Ag4AlGaY6 (C2/m, monoclinic) was studied in vdW-DF3-opt2 (remark: doubtful: it includes the strain energy of another functional's geometry), where its ΔE_f equals -0.43 eV atom⁻¹. Measurements on RhSm (Pm-3m) find a = 3.466 Å (CsCl type, 298 K). RhSm (Pm-3m, cubic) was studied in PBEsol, where its lattice constant a equals 3.417 Å, its mass density equals 10.54 g/cc, its average nearest-neighbour interatomic distance equals 2.960 Å and its minimum atomic pair distance r_min equals 2.960 Å. Within r2SCAN+D4, Na2HOBr (P21/m) is found to have an average electron effective mass of 0.38 m₀. F substituting for O (site 8 of 8) in MgO8Sn3Zn4 (Pm, monoclinic) (1 in 16) was studied in HSE06+D3(BJ), where its calculated largest eigenvalue gap in the neighborhood of the Fermi level equals 1.402 eV, its calculated E_gap (HOMO-LUMO) equals 0.070 eV, its total magnetic moment per cell equals 1 μ_B and its maximum spin magnetic moment on a single atom equals 0.082 μ_B. Within HSE06, a (110) slab of Ga3Mg4Pt2 (C2/m, monoclinic) (8.1 Å film) (remark: doubtful: it includes the strain energy of another functional's geometry) is found to have a surface energy of 1.23 J/m2. Br2Cl4Rb2Zr (I4/m, tetragonal) was studied in PBEsol, where its mean atomic volume equals 30.7 Å^3/atom. Within r2SCAN, Ti substituting for Ta in Ba3O8Ta2 (R-3m, rhombohedral) (1 in 4) is found to have a substitution energy E_sub of 2.48 eV. Within PBEsol, a (100) slab of CsLi2Sb (Pmmn, orthorhombic) (9.5 Å film) is found to have a surface energy of 0.45 J/m2. Cd substituting for Zr in beta-ZrSi (Cmcm) (25% Cd) was studied in PBEsol, where its density of states within about 0.4 eV of the Fermi energy equals 0.449 states/eV per atom. A (100) slab of CrNa3O4 (I-42m, tetragonal) (7.5 Å film) was studied in r2SCAN, where its maximum spin magnetic moment on a single atom equals 1.565 μ_B. A (100) slab of Au3Cu (I4/mmm, tetragonal) (5.9 Å film) was studied in PBEsol, where its WF equals 5.06 eV. Within PET-OMat-S (machine-learned potential), a (11-20) slab of CdCl6SbTl (P312, trigonal) (10.2 Å film) is found to have a surface energy of 0.11 J/m2. Ca substituting for Sr (10-fold site) in AlFO4Sr3 (I4/mcm, tetragonal) (1 in 12) was studied in r2SCAN, where its substitution energy E_sub equals 0.49 eV. Within BEEF-vdW, the neutral B vacancy (site 2 of 4) in B6FeNi5 (Amm2, orthorhombic) (36-atom cell) is found to have a density of states within about 0.4 eV of the Fermi energy of 0.403 states/eV per atom, a spin polarization near the Fermi level of -7.80 %, a total magnetic moment per cell of 3.053 μ_B and a maximum spin magnetic moment on a single atom of 1.073 μ_B. Mo3WReS9Te (Cm) was studied in rVV10, where its mean atomic volume equals 19.5 Å^3/atom. Within r2SCAN+rVV10, Co substituting for Cu in Cu4LaSc (Cmmm, orthorhombic) (1 in 16) is found to have a density of states within about 0.4 eV of the Fermi energy of 0.653 states/eV per atom. Within r2SCAN, a (11-20) slab of C4SiTa2Ti (P3m1, trigonal) (4.9 Å film) is found to have an electron affinity of 4.01 eV. Within HSE06+D3(BJ), a neutral Sb-on-S antisite defect (next to 1 H) in HS2Sb (P-1, triclinic) (32-atom cell, from the pure elements) (remark: doubtful: it includes the strain energy of another functional's geometry) is found to have an E_form of 2.18 eV. GeHf2Mn3 (P63/mmc, hexagonal) was studied in r2SCAN (remark: doubtful: the cell is unstable against strain in DFT), where its elastic constant C44 equals 87.19 GPa, its Poisson's ratio (Voigt–Reuss–Hill average) equals -0.073, its longitudinal wave velocity of the polycrystalline aggregate equals 3.959 km s⁻¹, its v_t (polycrystal) equals 2.893 km s⁻¹ and its θ_D^el equals 368.1 K. Within HSE12, a two-dimensional structure of bismuth selenobromide (BiSeBr) (P63mc, hexagonal) (1 layer) (remark: doubtful) is found to have an ionization potential (IP) of 7.21 eV. Within PET-MAD-S 1.6 (machine-learned potential), a neutral Ag-on-Al antisite defect in AgAl2Zr2 (P4/mbm, tetragonal) (40-atom cell, from the pure elements) is found to have an E_form of 1.35 eV. Within PBEsol+DMFT, Pd substituting for Pt in Ir2Pt (P-3m1, trigonal) (1 in 9) is found to have a long-time d-shell moment in the paramagnet (maximum over sites) of 0.061 μ_B and a largest instantaneous d-shell magnetic moment of 0.806 μ_B. The neutral Ti vacancy in Al2Ti (I4/mmm, tetragonal) (27-atom cell) was studied in rSCAN, where its density of states within about 0.4 eV of the Fermi energy equals 0.611 states/eV per atom. Within HSE06, a (10-10) slab of Al2MoTi3 (P-3m1, trigonal) (11.6 Å film) (remark: doubtful: it includes the strain energy of another functional's geometry) is found to have a surface energy of 2.52 J/m2. Within LDA, Re substituting for Ti in antiferrodistortive strontium titanate (1 in 8) (remark: doubtful: the moment doesn't fit the electron count, so bands are partly filled on this k-mesh) is found to have a total magnetic moment per cell of 2.402 μ_B and a maximum spin magnetic moment on a single atom of 1.390 μ_B. The neutral Zr vacancy in O6PbSc2Zr (R3, rhombohedral) (70-atom cell) was studied in HSE06, where its average displacement of first-nearest-neighbor atoms away from the defect site equals 0.373 Å and its greatest distance moved by any host atom equals 0.564 Å. The neutral Cd vacancy in CdS4Yb2 (I41/amd, tetragonal) (28-atom cell, from the pure elements) was studied in r2SCAN (remark: doubtful), where its E_form equals 4.11 eV. The neutral F vacancy in a sheet of CF2Ti2 (45-atom cell) was studied in HSE06, where its density of states within about 0.4 eV of the Fermi energy equals 0.271 states/eV per atom. AsBe2P3Sn2 (C2, monoclinic) was studied in HSE06, where its calculated largest eigenvalue gap in the neighborhood of the Fermi level equals 1.524 eV and its calculated E_gap (HOMO-LUMO) equals 1.524 eV. Within optB86b-vdW, a neutral Pd-on-Mg antisite defect in In3MgPd4 (I4/mmm, tetragonal) (32-atom cell) is found to have a density of states within about 0.4 eV of the Fermi energy of 0.369 states/eV per atom. A (10-10) slab of Ga3Ir2NiTi3 (P-62m, hexagonal) (6.1 Å film) was studied in PBEsol, where its surface energy equals 2.57 J/m2. Ba2Sn3O8 (C2/m) was studied in rigid-ion Morse (force field), where its mean atomic volume equals 16.4 Å^3/atom.